Calculations on a shorted MIM structure with iridium-terminated IrAl(001) plates and a (001)-oriented P4mm PbZr0.5Ti0.5O3 insulator (16 cation planes thick, ending in (Zr,Ti)O2 below and PbO above, ordered alloy, CsCl-type IrAl strained to fit the film, abrupt single-domain model, at the bottom electrode) with PBEsol with a finer k-mesh on r2SCAN+rVV10 geometries (remark: the same calculation in r2SCAN+rVV10 missed its lab check; the electrode is strained by up to 5.7%; sensitive to the k-mesh; carriers spilled into the film in r2SCAN+rVV10, so barriers and fields reflect a pinned band edge, not the interface; includes any change in the interface's bonding) yield a change in the electron barrier on polarization switching (pointing away from the electrode minus toward it) of 1.32 eV.
Calculations on a shorted metal-ferroelectric-metal structure of Pca2_1 Hf0.5Zr0.5O2(001) with Ti-terminated TiN(111) as top and bottom electrodes (8 cation planes thick, ordered alloy, at -1% biaxial strain, rock-salt TiN strained to fit the film, abrupt single-domain model, polarization counted from cubic fluorite) with r2SCAN+rVV10 (remark: this method missed its lab check; includes any change in the interface's bonding) yield a change in the electron barrier on polarization switching (pointing away from the electrode minus toward it) of -0.01 eV and an effective screening length of -0.001 Å.
With PBEsol on r2SCAN+rVV10 geometries, we obtain for the short-circuited VN(111)/wz-Al0.86B0.14N(0001)/VN(111) heterostructure with each electrode terminated by its N plane (single-domain film 8 cation planes thick, less abundant cation ordered in zigzag chains, VN in the rock-salt structure strained to match the film) (remark: the same calculation in r2SCAN+rVV10 missed its lab check; an electrode reconstructed; an interface reacted; sensitive to spin; includes any change in the interface's bonding) a change in the electron barrier on polarization switching (pointing away from the electrode minus toward it) of 0.19 eV.
With PBEsol on r2SCAN+rVV10 geometries, we obtain for a ferroelectric Pca2_1 Hf0.5Zr0.5O2(001) film sandwiched between W(110) electrodes under short-circuit conditions (8 cation planes thick, ordered alloy, bcc W strained to fit the film, abrupt single-domain model, polarization counted from cubic fluorite, with 1 O added for each outermost cation at its top interface, at the bottom electrode) (remark: the same calculation in r2SCAN+rVV10 missed its lab check; includes any change in the interface's bonding) a change in the electron barrier on polarization switching (pointing away from the electrode minus toward it) of -0.51 eV.
Calculations on a shorted capacitor of wurtzite ZnO (0001) between Ti-ended TiN(111) electrodes (8 cation planes thick, rock-salt TiN strained to fit the film, single domain) with LDA on r2SCAN+rVV10 geometries (remark: the same calculation in r2SCAN+rVV10 missed its lab check; an interface reacted; sensitive to the k-mesh; carriers spilled into the film in r2SCAN+rVV10, so barriers and fields reflect a pinned band edge, not the interface; includes any change in the interface's bonding) yield a change in the electron barrier on polarization switching (pointing away from the electrode minus toward it) of -0.43 eV.
With RPBE on r2SCAN+rVV10 geometries, we obtain for a shorted metal-ferroelectric-metal structure of Pca2_1 HfO2(001) with C-terminated TiC(111) as top and bottom electrodes (8 cation planes thick, rock-salt TiC strained to fit the film, single domain, polarization counted from cubic fluorite) (remark: the same calculation in r2SCAN+rVV10 missed its lab check; an electrode reconstructed; an interface reacted; includes any change in the interface's bonding) a change in the electron barrier on polarization switching (pointing away from the electrode minus toward it) of -1.15 eV.
Calculations on a shorted capacitor of tetragonal (P4mm) BaTiO3 (001) between Pt(001) electrodes (17 cation planes thick, ending in BaO, at -3% biaxial strain, fcc Pt strained to fit the film, abrupt single-domain model) with r2SCAN+rVV10 (remark: this method missed its lab check; includes any change in the interface's bonding) yield a change in the electron barrier on polarization switching (pointing away from the electrode minus toward it) of -0.30 eV and an effective screening length of -0.024 Å.
With TASK on r2SCAN+rVV10 geometries, we obtain for ferroelectric orthorhombic (Pca2_1) Hf0.5Zr0.5O2(001) sandwiched between short-circuited Si-terminated CoSi2(001) electrodes (ordered-alloy film of 10 cation layers, fluorite-structure CoSi2 strained to the film lattice, monodomain with sharp interfaces, polarization relative to the cubic fluorite phase) (remark: the same calculation in r2SCAN+rVV10 missed its lab check; the electrode is strained by up to 5.1%; includes any change in the interface's bonding) a change in the electron barrier on polarization switching (pointing away from the electrode minus toward it) of -0.05 eV.
Calculations on a shorted capacitor of polar (Pca21) Hf0.5Zr0.5O2 (001) between TaN(110) electrodes (8 cation planes thick, ordered alloy, rock-salt TaN strained to fit the film, abrupt single-domain model, polarization counted from cubic fluorite) with PBEsol with a finer k-mesh on r2SCAN+rVV10 geometries (remark: the same calculation in r2SCAN+rVV10 missed its lab check; includes any change in the interface's bonding) yield a change in the electron barrier on polarization switching (pointing away from the electrode minus toward it) of 0.73 eV.